Computed values

| formula | symmetry | system | theory | remark | energy of the cheapest swap of two unlike atoms [eV] |
|---|---|---|---|---|---|
| Ba$_{2}$Al$_{7}$Si | No. 115 | - | DFT (r2SCAN) | - | -0.31 |
| rhombohedral bismuth telluride | - | - | r2SCAN+rVV10 | - | 1.37 |
| CaGa$_{2}$Al$_{2}$ | No. 139 | - | DFT (r2SCAN) | - | 0.43 |
| Hg3BeSe4 | I-42m | - | hybrid DFT (HSE06) | - | 0.39 |
| ZrFeCo | Imma | - | DFT (r2SCAN) | - | 0.14 |
| Mn$_{6}$Rh$_{5}$Al | No. 65 | - | DFT (r2SCAN) | - | 0.06 |
| tetradymite (Bi$_{14}$Te$_{13}$S$_{8}$) | - | - | r2SCAN+rVV10 | - | 1.34 |
| aluminum telluride | No. 9 | elements: metals | DFT (r2SCAN) | another defect is cheaper | 3.88 |
| Mn$_{3}$CoRu$_{9}$ | No. 1 | - | DFT (r2SCAN) | - | -0.17 |
| scheelite-type calcium molybdate | - | - | DFT (r2SCAN) | - | 5.68 |
| ZnBeSi$_{2}$N$_{4}$ | No. 7 | elements: metals | DFT (r2SCAN) | - | 0.30 |
| FeRh7 | P4332 | elements: metals | DFT (r2SCAN) | - | -0.02 |